Simulation summary

At the HSE06 level, a complex of aluminum replacing zinc and silver replacing zinc in zinc blende SZn (F-43m) (lowest-energy configuration for each charge state) (remark: not checked against measurements) shows a lowest principal value of the force dipole tensor at defect charge q = +1, Fermi level at the top of the valence band (positive when it dilates the crystal) of 0.9 eV, an elastic dipole tensor, middle principal component, q = +1, E_F at VBM, positive if the defect expands the lattice of 5.2 eV and a maximum eigenvalue of the elastic dipole tensor P_ij for q = +1 and E_F = E_VBM (positive = expansive) of 5.5 eV.
At the DD-RSH-CAM level, palladium replacing gallium in zinc blende GaP shows a minimum Pd–P interatomic distance in charge state -2 of 2.31 Å, an off-center displacement of Pd (charge state -2) of 0.05 Å, a minimum Pd–P interatomic distance in charge state -3 of 2.27 Å and an off-center displacement of Pd (charge state -3) of 0.03 Å.
According to harmonic transition-state theory on optB88-vdW//rev-vdW-DF2, the reaction Al(C2H5)3* → Al(C2H5)2* + C2H5* on Al-terminated Al3Ti(110) precovered with 5.0 C2H5 per nm² (1.4 nm² cell) (remark: the same calculation in rev-vdW-DF2 missed its lab check on clean surfaces' barriers; the layer rearranges into a higher form than its reference, and a lower one may exist; may be too fast, as any rise to the separated fragments isn't counted; further bonds break past the saddle) has a common logarithm of the reaction probability per surface collision from the gas phase at 300 °C, layer blocking not included of -15.7.
At the transition-state theory on r2SCAN+rVV10 level, the reaction O-H* + SiH3Me → O-SiH2Me* + H2 (first ligand exchange) on low-cristobalite SiO2(101) carrying 4.9 single (Q³) SiOH groups per 100 Å² (calculated in a cell of 1.63 square nanometers) (remark: this method missed its lab check on barriers) shows a log10 k for the surface reaction of the adsorbed reactant (k in s⁻¹, 300 °C) of -2.3 and a log10 k for the surface reaction of the adsorbed reactant (k in s⁻¹, 400 °C) of -0.3.
At the ωB97X-D3(BJ) level, the gas-phase abstraction Ir(acac)(CO)2 + O → Ir(CH3C(O)CHC(CH2)O)(CO)2 + OH (acac: acetylacetonate) shows a triplet-path TS entropy, step 2 of 2, at 298 K and 1 bar with respect to infinitely separated reactants of -111.7 J/(mol K) and a ZPE contribution to the activation enthalpy ΔH‡ relative to separated reactants, triplet path, step 2 of 2 of -16.0 kJ/mol.
According to r2SCAN+rVV10, Pt(111) with adsorbed WCl5 and no other surface species or termination layer (molecularly adsorbed at 0.94 per nm²) (remark: this method missed its lab check; the program warned about an electronic state) has an E_slab+ads − E_slab − E_ads,free of -2.95 eV.
At the HSE06 on r2SCAN geometries level, Cr on Si's site at the Si core of the basal 90° Shockley partial in SiC (P63mc) (4H polytype, Burgers vector 1/3⟨1-100⟩, line along ⟨11-20⟩, glide plane (0001), core structure: glide set, with the single-period reconstruction, one defect per 12.3 Å of line) (remark: the same calculation in r2SCAN missed its lab check in Si) shows an E_b to the dislocation (q = 0, E_b > 0 attractive) of 1.02 eV, an E_b to the dislocation (q = +1, E_b > 0 attractive) of 2.29 eV and an E_b to the dislocation (q = -1, E_b > 0 attractive) of 1.65 eV.
According to HSE06-D3//r2SCAN+rVV10, acetylacetone (enol) adsorbed on bare β-Si3N4(10-10) (coverage 0.76 per nm², reacted: split into C5H7O2 (on Si) and H (on N), 1 O-H bond opened) (remark: not checked against measurements; other products may be lower) has a reactive adsorption energy relative to the gas-phase molecule (negative = exothermic) of -5.94 eV.
According to r2SCAN+rVV10, an α-In2Se3-type monolayer of In2Se2Te (Se-In-Te-In-Se from the bottom) (in a form with sixfold metals and the middle anion centred (AbCaB), on the polar form's lattice) (remark: not checked against measurements) has an energy measured from that of the polar configuration of 6.16 meV per 5-atom cell.
According to collision-limit rate theory on ωB97M-V//ωB97X-D3(BJ), the reaction of AlCl3 with CH3SH to form Al(CH3S)Cl2 and HCl in the gas phase (remark: this method missed its lab check on rates; no saddle was found, and the real rate may be far lower) has a base-10 logarithm of an upper limit to the limiting high-pressure rate constant k_∞ in cm³ molecule⁻¹ s⁻¹ at 100 °C of -16.3, a base-10 logarithm of an upper limit to the limiting high-pressure rate constant k_∞ in cm³ molecule⁻¹ s⁻¹ at 200 °C of -14.9, a base-10 logarithm of an upper limit to the limiting high-pressure rate constant k_∞ in cm³ molecule⁻¹ s⁻¹ at 300 °C of -14.0 and a base-10 logarithm of an upper limit to the limiting high-pressure rate constant k_∞ in cm³ molecule⁻¹ s⁻¹ at 400 °C of -13.4.
According to r2SCAN, cleavage fracture on (100) planes in SiTi (Pnma) (FeB-type structure, axes b < c < a, with a stepped cut in a cell of 4.99 × 7.26 Å) (remark: not checked against measurements; r2SCAN probably overstates the clean faces' magnetism) has a relaxed W_sep (two-surface total, lowest-energy r2SCAN geometry found) of 4.75 J/m^2.
At the r2SCAN level, a pair of substitutional copper (replacing molybdenum) and interstitial nitrogen atoms in Mo (Im-3m) (cell with 108 lattice sites, defect–defect distance 3.52 Å, 2 bridging host atoms, N 6-fold coordinated to Mo) shows a shortest N-Mo interatomic distance of 1.94 Å.
At the HISS level, an O dangling bond (backed by one Si) with added H near the interface of SiO2 on Si(111) (4.2 angstroms inside the SiO2 (amorphous) from interface 1) (remark: one site in one model; the defect moves or rebonds away from this site; its rebonding leaves an atom further out short of a bond; a lower structure may be missing; the same calculation in HSE06 missed its lab check) shows an energy required to remove the H atom to a free neutral atom at fixed defect charge 0 of 2.70 eV, an energy required to remove H as a free atom with E_F at the center of the Si bandgap of 2.70 eV and a H binding energy with respect to the isolated atom, Fermi energy at the conduction-band edge of Si (positive if binding is favourable) of 2.70 eV.
At the HSE06 on r2SCAN geometries level, the recoil ejection of MoO4 from the surface of monolayer of MoS2, then modified (S replaced by 2 O: 11.5 per nm²) (collective kick of the MoO4 unit (shared ligands in) along the surface normal, outward, 2 Mo–O and 3 O–Mo bonds to the surface, Mo at −1.85 Å relative to the highest atom, 1.40 nm² cell, 0 K) (remark: not checked against measurements) shows a ΔE for removal of neutral MoO4 to infinity (all atoms frozen) of 15.51 eV.
At the r2SCAN + T-matrix and Boltzmann transport level, interstitial Pt in zinc-blende InP (F-43m) (neutral) (remark: this method missed its lab check; rough, as an atom is too loosely held to be harmonic) shows a defect concentration giving Δκ_L/κ_L,0 = −10% at 300 K of 4.8e+17 cm^-3 and a defect concentration giving Δκ_L/κ_L,0 = −50% at 300 K of 9.3e+18 cm^-3.
According to HSE06, technetium replacing gallium in beta-Ga2O3 (C2/m) (charge +3, spin 1/2, on the Ga site with 4 O at a mean 1.84 Å, about Cs symmetry, nucleus: Ga with 6 O at 1.91 to 2.20 Å, 3.49 Å from the atom with the most spin, mean of 2 alike) (remark: the isotropic part lacks core polarization) has a smallest-magnitude principal value of the ⁶⁹Ga hyperfine tensor of 1.68 MHz, a gallium-69 hyperfine parameter along the principal axis of second-strongest coupling of 1.75 MHz and a principal value of A(⁶⁹Ga) with the greatest magnitude of 3.06 MHz.
At the binary-encounter-Bethe (BEB) theory on G0W0 levels//ωB97X-D3(BJ) level, gaseous IrCl2 (name: iridium dichloride) (remark: not checked against measurements) shows an electron-impact ionization rate constant (Maxwellian EEDF, T_e = 2 eV) of 2.9e-16 m³/s, an electron-impact ionization rate constant (Maxwellian EEDF, T_e = 3 eV) of 2.6e-15 m³/s, an electron-impact ionization rate constant (Maxwellian EEDF, T_e = 5 eV) of 1.8e-14 m³/s and an electron-impact ionization rate constant (Maxwellian EEDF, T_e = 10 eV) of 9.2e-14 m³/s.
According to rev-vdW-DF2, the band of the Hf-F stretch of F bonded to Hf and Mo (the higher in wavenumber of 2 such; 2 modes per cell) at the reacting site before the step O-MoF5* + H2O → O-MoF4(OH)* + HF (earlier: MoF6 binds at O-H and loses F as HF) on HfO2(-111) (monoclinic, hydroxylated, terminal OH 2.3/nm², bridging OH 2.3/nm²) (cell covering 1.3 square nanometres) (remark: such values missed their lab check in r2SCAN+rVV10; other bonds also changed, which the equation doesn't show; less sure, as it couples to atoms that were held) has an intensity-weighted mean harmonic frequency of 451 cm-1.
According to HSE06, a complex of a vacant zinc site and nitrogen replacing oxygen in GaInO4Zn (P2/m) (cation-ordered structure, O site coordinated by 2 Ga + 2 Zn, average distance 1.99 Å, total magnetic moment 1 μB for q = +2 and 2 μB for q = +1, metastable configuration for q = +2) (remark: the same atoms are lower as another defect; the carrier changes its orbital on the way; such barriers missed their lab check, and real ones can be far lower) has a classical electron capture barrier at charge +2 from the configuration coordinate diagram of 0.00 eV, an E_b (Marcus), electron capture, q = +2 of 0.00 eV and an E_b (Marcus), hole capture, q = +1 of 0.02 eV.
At the transition-state theory on r2SCAN+rVV10 level, a single adatom of Rh at a step of type A (square microfacet) on Os(0001) (remark: this method missed its lab check on barriers; the prefactor is assumed, and may be tenfold off) shows an interlayer mass-transport rate per path, exchange mechanism, downward, at 25 °C of 3.7e-09 s⁻¹, an interlayer mass-transport rate per path, exchange mechanism, downward, at 100 °C of 6.2e-05 s⁻¹, an interlayer mass-transport rate per path, exchange mechanism, downward, at 250 °C of 4.0 s⁻¹ and an interlayer mass-transport rate per path, exchange mechanism, downward, at 400 °C of 1900 s⁻¹.
According to transition-state theory on rev-vdW-DF2, a single Bi_ad on Si(111) with all top-layer Si atoms singly Cl-terminated (remark: the same calculation in r2SCAN+rVV10 missed its lab check on barriers; a barrier under about 0.01 eV isn't resolved; the adatom is metastable, as it's lower once it enters or rearranges the surface; the prefactor is assumed, and may be tenfold off; only a scale, as the barrier is under 3 kT) has a hopping rate per path in the easiest direction at 25 °C of 4.6e+12 s⁻¹, a hopping rate per path in the easiest direction at 100 °C of 6.1e+12 s⁻¹, a hopping rate per path in the easiest direction at 250 °C of 9.1e+12 s⁻¹ and a hopping rate per path in the easiest direction at 400 °C of 1.2e+13 s⁻¹.
According to harmonic transition-state theory on optB88-vdW//rev-vdW-DF2, the reaction SiHC(CH3)(NCH3)2* → Me-amd* + SiH* on Ni/Si-terminated NiSi(010) (axes b < a < c) (Me-amd: N,N'-dimethylacetamidinate) (remark: the same calculation in rev-vdW-DF2 missed its lab check on barriers) has a log10(k_f/s⁻¹) at 200 °C of 9.7, a log10(k_f/s⁻¹) at 300 °C of 10.3, a log10(k_f/s⁻¹) at 400 °C of 10.8 and a 300 °C reverse rate constant per site at unit coverages, log10(k/s⁻¹) of 1.2.
At the optB88-vdW//rev-vdW-DF2 level, the reaction Zr(N(CH3)2)2(Cp)* → Zr(N(CH3)2)2* + (Cp)* on Al-terminated D023-ZrAl3(110) (remark: the same calculation in rev-vdW-DF2 missed its lab check; the saddle has no imaginary mode on a rigid slab) shows a reaction barrier measured from the adsorbed reactant of 2.37 eV.
According to HISS, iridium replacing titanium in rutile O2Ti (total spin moment of 3 μB in the +2 charge state and 2 μB in the +1 charge state) (remark: depends on the cell's size; such values missed their lab check) has a vertical emission energy for recombination of a conduction band electron with the defect in charge state +2 of 1.96 eV and an E_abs for electron photoemission to the conduction band from q = +1 (vertical) of 3.81 eV.